Calculated properties

1. monoclinic hafnium(IV) oxide (P21/c), N-Sr pair (N_O–Sr_Hf), charge +2, spin 1/2, on the O site with 3 Hf at a mean 2.08 Å, about C1 symmetry, nucleus: Hf with 7 O at 2.05 to 2.25 Å and 1 N at 2.91 Å, 2.91 Å from the atom with the most spin: HSE06 (remark: the isotropic part lacks core polarization) isotropic ¹⁷⁷Hf hyperfine coupling a 20.4 MHz, axial ¹⁷⁷Hf hyperfine coupling b (A∥ = a + 2b) 1.53 MHz